DFT results

(110) Zr$_2$CrZn surface (space group P4/mmm), film thickness 11.5 Å
functional: HSE06 hybrid DFT
workfunction: 4.14 eV

(001) Ba$_3$Pd$_2$Zn$_4$ surface (space group C2/m), film thickness 8.8 Å
functional: MVS
workfunction: 2.66 eV

NiCu (space group P63/mmc), (10-10) surface, 6.4 Å film
functional: r2SCAN meta-GGA
remark: doubtful
workfunction: 4.78 eV

(010) HfPdSi$_2$ surface (space group Pmc2$_1$), film thickness 7.0 Å
functional: DFT-LDA
workfunction: 3.14 eV

Ta$_8$Pd, (100) surface slab, roughly 10 angstroms thick
functional: DFT (PBEsol)
workfunction: 4.03 eV

(100) Pd$_3$Ag$_4$ surface (space group Immm), film thickness 7.0 Å
functional: r2SCAN meta-GGA
workfunction: 4.47 eV

(100) La$_3$Si$_2$C$_2$ surface (space group I4/mmm), film thickness 7.6 Å
functional: r2SCAN+SOC
workfunction: 3.08 eV

(100) B$_3$N$_2$P surface (space group I-4m2), film thickness 4.2 Å
functional: DFT (PBEsol)
remark: doubtful
workfunction: 5.20 eV

Y3AsS2 (space group P-3m1), (10-10) surface, 3.4 Å film
functional: SOGGA
remark: doubtful
workfunction: 4.24 eV

(110) Ca$_2$AuGa surface (space group P4/mmm), film thickness 10.1 Å
functional: mBEEF
remark: doubtful
workfunction: 3.03 eV

(110) Heusler ScPd$_2$Ga surface, film thickness 15.6 Å
functional: r2SCAN meta-GGA
workfunction: 4.02 eV

MgCu2Zn4 (space group I4/mmm), (100) surface, 9.5 Å film
functional: HSE06 hybrid DFT
remark: doubtful
workfunction: 3.91 eV

(100) Zr$_2$PtGa$_2$ surface (space group P4/mbm), film thickness 16.2 Å
functional: DFT-LDA
workfunction: 3.90 eV

La3Al2Sn2 (space group Immm), (100) surface, 6.6 Å film
functional: r2SCAN meta-GGA
workfunction: 3.46 eV

MnFeS$_2$ (space group P-4m2), freestanding sheet, 2 ML
functional: HSEsol
remark: doubtful
workfunction: 5.79 eV

Sc$_3$GeS$_2$, (001) surface slab, approximately 11 Å thick, {110} in cubic notation, with aluminum replacing the outermost scandium
functional: HSE12s
workfunction: 4.51 eV

(100) Mo$_2$Sb$_3$ surface (space group C2/m), film thickness 17.8 Å
functional: r2SCAN+SOC
workfunction: 4.92 eV

IrSnSe (space group P21/c), (001) surface, 8.9 Å film
functional: HSE06 hybrid DFT
workfunction: 4.91 eV

CaAlSi (space group I41md), (110) surface, 13.4 Å film
functional: DFT-LDA
workfunction: 3.82 eV

(001) B19 MoRh surface, film thickness 4.8 Å
functional: optB88-vdW
workfunction: 5.44 eV

(001) HfSeTe surface (space group F-43m), film thickness 10.9 Å
functional: DFT (PBEsol)
workfunction: 5.10 eV

MoPt$_3$Pd$_3$, (0001) surface slab, thickness: approx. 9 Å, indexing: ordered cell, substitution: Au for outermost Pd
functional: HSE06 hybrid DFT
workfunction: 5.22 eV

(10-11) Ag$_7$Cu$_2$ surface (space group P-3m1), film thickness 9.7 Å
functional: DFT (PBEsol)
workfunction: 4.35 eV

(110) Y$_3$Ru$_2$Zn surface (space group P4/mmm), film thickness 4.8 Å
functional: DFT (PBEsol)
workfunction: 3.30 eV

(010) TiSi surface (space group Cmcm), film thickness 9.3 Å
functional: HSE12s
workfunction: 3.49 eV

(110) L21 ScNi$_2$Al surface, film thickness 6.3 Å
functional: DFT (PBEsol)
workfunction: 4.08 eV

CdI$_2$, point defect $\mathrm{Te_{I}}$ in a sheet, 1/24 substitution
functional: DFT (PBEsol)
workfunction: 5.96 eV

(001) Ti$_2$NbSn surface (space group Cmcm), film thickness 7.1 Å
functional: MS-B86bl
workfunction: 4.16 eV

Nb2Ni (space group I4/mcm), (100) surface, 12.3 Å film
functional: r2SCAN meta-GGA
workfunction: 3.58 eV

Y2ScGe2 (space group P4/mbm), (100) surface, 10.9 Å film
functional: HISS
workfunction: 3.03 eV

(11-20) Sr$_2$P surface (space group R-3m), film thickness 6.7 Å
functional: HISS
workfunction: 2.41 eV

(001) ZrB$_{12}$ surface (space group Fm-3m), film thickness 7.4 Å
functional: sX-LDA
workfunction: 5.60 eV